{"compound": "ZrPtSi", "space_group": "Pnma", "system": "r2SCAN structure, axes b < a < c", "method": "LAK + Boltzmann transport with a constant relaxation time", "remark": "the same calculation in r2SCAN missed its lab check on Hall coefficients for a constant mean free path; the mean Hall coefficient's sign depends on the scattering that is assumed", "ordinary low-field Hall coefficient RH for B ∥ a at 295 K (negative for electrons) [×10⁻¹⁰ m³/C]": -189, "weak-field ordinary Hall coefficient at 295 K with the magnetic field along the b axis [×10⁻¹⁰ m³/C]": 40.7, "295 K low-field ordinary Hall coefficient (B along c, electrons negative, holes positive) [×10⁻¹⁰ m³/C]": 34.3, "direction-averaged ordinary low-field Hall coefficient RH at 295 K (negative for electrons) [×10⁻¹⁰ m³/C]": -38.0}
{"compound": "a-SiO2 (4.1 OH/nm²)", "system": "reaction O-H* + Ru(tmm)(CO)3 → O-Ru(CO)3(tmm·H)* (Ru(tmm)(CO)3 = tricarbonyl(trimethylenemethane)ruthenium) at a full inhibitor layer of (3-aminopropyl)triethoxysilane (bound by APTES + H* → SiC7H18NO2* + C2H6O; 1.4 per nm²), 1.45 nm² supercell, gas pressure 10 Pa", "method": "transition-state theory on r2SCAN+rVV10", "remark": "not checked against measurements; an unconfirmed saddle; one patch of a glass that a learned potential made; the product can fall back, so it assumes a further step that takes 1 s; the slab has a lower form; with estimated vibrations", "log10 of the net rate per site in s⁻¹ at 150 °C, ignoring competing reactions": -18.8, "log10 of the net rate per site in s⁻¹ at 250 °C, ignoring competing reactions": -17.9, "log10 of the net rate per site in s⁻¹ at 350 °C, ignoring competing reactions": -17.3}
{"compound": "SiH3CH3 on δ-Ni2Si(100), Ni-terminated, in the b < a < c axis setting", "method": "detailed balance with unit sticking on rev-vdW-DF2", "remark": "this method missed its lab check on binding energies", "log10 of the desorption rate constant in s⁻¹ at 200 °C": -2.3, "log10 of the desorption rate constant in s⁻¹ at 300 °C": 0.9, "log10 of the desorption rate constant in s⁻¹ at 400 °C": 3.1}
{"compound": "gas-phase reaction InCl2(NHiPr) → InCl2(NH2) + propene", "method": "ωB97M(2)//PBE0-D3(BJ)", "remark": "not checked against measurements", "ΔH^‡(298 K), single step [kJ mol⁻¹]": 285.0}
{"compound": "(100) surface of Si0.5Ge0.5 in the 2×1 reconstruction with one H at each end of every dimer", "system": "etch step H(g) → H (on the site's neighbour Si), with none of the surface's bonds parted (the first reaction of H• near the Si-Si back bond of (*Si)2SiH2; once the site has reacted with 1 H2), at a site with one Si that starts bonded to Si at 2.35, Si at 2.36, Si at 2.39 and Ge at 2.41 Å, 1.22 nm² cell", "method": "HSE06-D3(BJ)//r2SCAN+rVV10 with a CCSD(T) cluster correction", "remark": "not checked against measurements; one random arrangement of the alloy", "energy of reaction (infinitely separated reactants to product) [eV]": -0.55}
{"compound": "fluorite-type LaH2", "space_group": "Fm-3m", "system": "r2SCAN structure", "method": "r²SCAN", "ρλ at constant λ [×10⁻¹⁶ Ω m²]": 17.4}
{"compound": "atomic N adlayer on Si-terminated C54-TiSi2(111)", "system": "cell cross-section 1.36 nm^2", "method": "RPBE//rev-vdW-DF2", "remark": "not checked against measurements; the surface itself rearranges", "adlayer formation energy per adsorbate at 17.6/nm², with gas-phase N2 as the reference state [eV]": -0.70, "adlayer formation energy per adsorbate at 20.6/nm², with gas-phase N2 as the reference state [eV]": -0.67}
{"compound": "Si dangling bond (backed by two Ge and one Si) with added F near the interface of HfO2/SiO2 on Si0.75Ge0.25(001) strained to Si", "system": "in Si0.75Ge0.25, 0.6 Å from interface 4 (lower (001) face of Si0.75Ge0.25, against SiO2)", "method": "HISS", "remark": "one site in one model; the site was built around H, so may be tight; a lower structure may be missing; not checked against measurements", "E_pass (vs. F2 molecules, EF at Si0.75Ge0.25 midgap, exothermic if negative) [eV]": -4.84, "passivation reaction energy (negative if exothermic) from HF, releasing 1/2 H2 (Fermi level at mid-gap of Si0.75Ge0.25) [eV]": -1.80}
{"compound": "Ca and Hf co-doped wurtzite GaN (8.33% and 8.33% of cation sites, respectively)", "system": "(0001) epitaxial film, -2% biaxial strain, alloy modeled by one Ga40Ca4Hf4N48 SQS", "method": "r2SCAN+rVV10", "effective CN of Ga": 3.9, "mean interatomic distance from Ga to its bonded neighbors [Å]": 1.936, "effective CN of Ca": 4.0, "mean interatomic distance from Ca to its bonded neighbors [Å]": 2.244, "effective CN of Hf": 4.1, "mean interatomic distance from Hf to its bonded neighbors [Å]": 2.042}
{"compound": "bond scission in a free Mo(CO)(NO) molecule to form Mo(NO) and CO", "method": "CCSD(T)//ωB97X-D3(BJ)", "remark": "not checked against measurements; some of this molecule's thresholds have a large triples correction; a ground state's spin is unsure; spin-contaminated", "bond dissociation energy (BDE) at 0 K [eV]": 1.24}
{"compound": "clean (100)-oriented TiN surface", "system": "reaction WF6 → WF6* (between the inhibitors) at a full inhibitor layer of acetylacetone (enol) (bound by Hacac → C5H7O2* + ½ H2; 3.4 per nm²), less one molecule per cell,, simulation cell cross-section 1.78 nm²", "method": "optB88-vdW//r2SCAN+rVV10", "remark": "not checked against measurements", "E(adsorbed products) − E(separated reactants) [eV]": -2.11}
{"compound": "anatase titanium dioxide", "system": "Fe incorporated on the Ti sublattice, charge +1, spin 3/2, about D2d symmetry, nucleus: O with 3 Ti at 1.93 to 1.97 Å, 4.24 Å from the atom with the most spin, mean of 8 alike", "method": "HSE", "remark": "a lower, rearranged state exists", "isotropic ¹⁷O hyperfine constant A_iso [MHz]": -0.12, "oxygen-17 anisotropic hyperfine constant b, defined by A∥ = a + 2b [MHz]": -0.22, "e²qQ/h for ¹⁷O [MHz]": -1.24, "quadrupolar asymmetry parameter ηQ": 0.59, "integrated spin magnetization in the atom's Voronoi volume [electrons]": 0.002, "integrated p spin density inside the atomic PAW sphere [electrons]": 0.001}
{"compound": "gas-phase dissociation Au(CNMe) → Au + CNMe", "system": "CNMe: methyl isocyanide", "method": "PBE0-D3(BJ)//ωB97X-D3(BJ)", "remark": "not checked against measurements", "bond dissociation energy (BDE) at 0 K [eV]": 1.05}
{"compound": "interstitial O in amorphous In-Ga oxide (In:Ga = 1:1)", "system": "at a site where it rests at charge 0 as a peroxide ion, with O bonded to Ga at 1.90 Å, In at 2.18 Å, In at 2.53 Å, and O bonded to In at 2.13 Å, In at 2.43 Å", "method": "HISS", "remark": "a learned potential made the glass; not checked against measurements, and a related check on crystals missed; a single hole may be bound too weakly; one site in one model", "E_CBM - E(0/-) [eV]": 1.09, "E_CBM - E(-/2-) [eV]": 1.52, "E(0/-) - E_VBM [eV]": 2.48, "E(-/2-) - E_VBM [eV]": 2.04}
{"compound": "gas-phase ion-pair formation e⁻ + InMeCl2 → InMeCl⁺ + Cl⁻ + e⁻", "method": "B2GP-PLYP-D3(BJ)//ωB97X-D3(BJ)", "remark": "not checked against measurements", "thermodynamic threshold (T = 0 K) [eV]": 7.30}
{"compound": "hydroxyl-terminated α-Al2O3(0001) at a bridging OH coverage of 15.3 nm⁻²", "system": "surface O atom (bonded to 2 Al, and to C of the adsorbate; accepting an H bond from O; level with the adsorbate-free surface's top heavy atom) beside reacted CH2 (turned into CH3 (with H from the slab, on O)), at a coverage of 0.73/nm²", "method": "PBEsol ΔSCF on r2SCAN+rVV10 geometries", "remark": "other products may be lower", "O 1s BE (vs. E_vac of the adsorbate-free surface, one-point calibration to experiment) [eV]": 535.68, "O 1s relative binding energy (substrate line set to zero) [eV]": 1.34}
{"compound": "anatase TiO2/ZrO2 (001) superlattice", "system": "layer thicknesses of 1 and 1 cation planes, stress-free C2 structure", "method": "DD-PBE0 on r2SCAN+rVV10 geometries", "remark": "not checked against measurements", "calculated Eg [eV]": 4.30}
{"compound": "polar orthorhombic Hf0.5Zr0.5O2 (space group Pca2_1) with 6.25% of the cations replaced by Ta and 3.12% of the anions replaced by N", "system": "unstressed, disorder represented by a single Hf15Zr15Ta2O62N2 quasirandom cell", "method": "HSE06 on r2SCAN+rVV10 geometries", "remark": "not checked against measurements", "calculated Eg (counting any defect levels) [eV]": 4.95}
{"compound": "SiHCH3* on Si-terminated t-WSi2(112)", "method": "optB88-vdW//rev-vdW-DF2", "remark": "the same calculation in rev-vdW-DF2 missed its lab check", "formation energy referenced to gas-phase CH4, SiH4 and H2 [eV]": -0.45}
{"compound": "hydroxylated hexagonal La2O3(0001), with 10.0 OH per nm²", "method": "HSE06//r2SCAN+rVV10", "remark": "one of several forms of this termination; the surface is metastable, as it has a lower form; a thin slab's edges, which may be those of its other face", "valence-band maximum (VBM) referenced to the vacuum level [eV]": -5.20}
{"compound": "zinc-blende indium arsenide", "space_group": "F-43m", "system": "P incorporated on the As sublattice, electrically neutral, 1x10^20 defects/cc", "method": "PBEsol (partly with r2SCAN force constants) + T-matrix and Boltzmann transport", "remark": "the same calculation in r2SCAN missed its lab check; the host's gap nearly or wholly closes in this functional", "⟨τph-def⁻¹⟩ at 0.5 THz (mass difference only) [ns⁻¹]": 0.011, "⟨τph-def⁻¹⟩ at 1 THz (mass difference only) [ns⁻¹]": 0.27, "⟨τph-def⁻¹⟩ at 1.5 THz (mass difference only) [ns⁻¹]": 4.2, "⟨τph-def⁻¹⟩ at 2 THz (mass difference only) [ns⁻¹]": 4.3}
{"compound": "hydroxylated monoclinic ZrO2(-111), with 4.5 bridging OH per nm²", "system": "reaction O-H* + Ru(EtCp)2 → O-Ru(EtCp)* + EtCpH (Ru(EtCp)2 = bis(ethylcyclopentadienyl)ruthenium) at a full inhibitor layer of ethanol (bound by EtOH + OH* → C2H5O* + H2O; 4.5 per nm²), less one molecule per cell,, 1.33 nm² cell", "method": "optB88-vdW//r2SCAN+rVV10", "remark": "not checked against measurements", "TS energy relative to separated reactants [eV]": 1.18, "barrier height measured from the adsorbed state [eV]": 2.23, "shift of the transition-state energy by the inhibitor, inhibited less uninhibited surface, each at its best site [eV]": 0.65, "E(adsorbed products) − E(separated reactants) [eV]": 0.57, "overall energy change of reaction from isolated reactants to isolated products [eV]": 1.82}
{"compound": "non-crystalline In–Ga–Zn oxide with [In]:[Ga]:[Zn] = 2:3:1", "system": "O atom (bonded to 2 In, 1 Ga and 1 Zn; 3.21 Å from the defect) at an O vacancy holding one H (charge -1; as H on metal; the missing O was bonded to 1 In and 2 Ga; nearest metals Ga at 2.0 Å, In at 2.1 Å, Ga at 2.2 Å, Ga at 2.6 Å and Ga at 3.4 Å)", "method": "HSE06 on r2SCAN geometries", "remark": "such values missed their lab check; a learned potential made the glass; it may ionize in a larger cell; metals trap two of the electrons, and in HSE06 such forms are almost never as stable as charge +1", "¹⁷O quadrupole coupling C_Q (eQV_zz/h) [MHz]": -3.56}
{"compound": "gaseous aluminium tribromide (AlBr3)", "system": "Al atom (bonded to 3 Br), molecule in isolation", "method": "r2SCAN+rVV10", "internuclear distance of the aluminum-bromine bond [Å]": 2.22}
{"compound": "gaseous TaCl(NMe2)4", "method": "PBE0-D3(BJ)", "μ [D]": 3.71, "highest occupied molecular orbital eigenvalue, ε_HOMO [eV]": -5.91, "calculated HOMO–LUMO gap [eV]": 5.12, "ZPE [kJ mol⁻¹]": 863.6, "molar entropy under standard conditions of pressure, 298 K [J/(mol K)]": 648, "harmonic ν̃ of the most intense IR band [cm-1]": 994}
{"compound": "the L10 TiAl(101) / 7 atomic planes of Ta-terminated rock-salt TaN(111) / L10 TiAl(101) junction", "system": "listed from the bottom up, matched at 8:13:8 surface cells, strained by up to 1.2%, each crystal's close-packed rows turned from the last one's by 14° then 14°, the two leads aligned", "method": "r2SCAN + Landauer transport", "remark": "this method missed its lab check on sharp joins of pure metals; an idealized interface; may not be converged; its magnetic state is unsure; a lower electronic state may exist", "area-normalized resistance [fΩ m²]": 4.79, "mean electron reflectivity (incidence from the lower TiAl) [%]": 77.8, "R̄ for electrons incident from the upper TiAl [%]": 61.6, "area-normalized Landauer conductance [×10¹⁵ S/m²]": 0.1456}
{"compound": "ML MoS2", "system": "one impact of a neutral 25 eV Xe atom, incident along the normal, on a line that passes 1.44 Å from S at the top and 1.89 Å from S at the top, slab at 0 K, at the moment of the greatest force on the projectile", "method": "PBEsol on r2SCAN geometries", "remark": "not checked against measurements; one trajectory, not a mean", "potential energy relative to the slab at rest and the projectile at infinity [eV]": 8.91}
{"compound": "tetragonal ZrO2 in P42/nmc with Gd at 6.25% and Ge at 3.12% of the cation sites and O vacancies at 1.56% of the O sites for charge neutrality", "system": "unstressed, disorder represented by a single Zr29Gd2GeO63 quasirandom cell", "method": "r2SCAN+rVV10", "mean Z* of Gd [e]": 4.07, "mean Z* of Zr [e]": 5.40, "mean Z* of Ge [e]": 3.82, "mean Z* of O [e]": -2.68}
{"compound": "tetragonal (P42/nmc) Hf0.5Zr0.5O2 with Sc on 12.5% of the cation sites and Ta on 12.5% of the cation sites", "system": "stress-free, one quasi-random Hf12Zr12Sc4Ta4O64 cell", "method": "HSE", "remark": "not checked against measurements; the tetragonal cell is distorted, and is tetragonal only on average", "mean high-frequency relative permittivity": 4.55}
{"compound": "ZrBeSi", "space_group": "P63/mmc", "system": "r2SCAN structure", "method": "HSE", "vF (Fermi-surface average) [×10⁵ m/s]": 6.61}
{"compound": "short-circuited Mo(110)/wurtzite Al0.67Sc0.33N(0001)/Mo(110) capacitor", "system": "8 cation planes thick, ordered alloy with zigzag chains of the rarer cation, bcc Mo strained to fit the film, abrupt single-domain model, with 1 N added for each outermost cation at its top interface", "method": "LDA on r2SCAN+rVV10 geometries", "remark": "not checked against measurements; an electrode reconstructed", "up-minus-down polarization difference in n-type SBH, averaged over both electrodes [eV]": -0.09, "energy asymmetry between the polar states, E(Pup) − E(P_down) [J m-2]": -1.80}
{"compound": "HfZrO4", "space_group": "Pc", "system": "vacancy of O next to a vacancy of O, polar orthorhombic phase, Hf and Zr in alternate (001) planes, charge +1, spin 1/2, on the O site with 1 Hf and 2 Zr at a mean 2.11 Å and the O site with 2 Hf and 2 Zr at a mean 2.19 Å, about C1 symmetry, nucleus: O with 2 Hf at 2.06 to 2.11 Å and 1 Zr at 2.11 Å, 3.29 Å from the atom with the most spin", "method": "HSE", "integrated p spin density inside the atomic PAW sphere [electrons]": 0.016}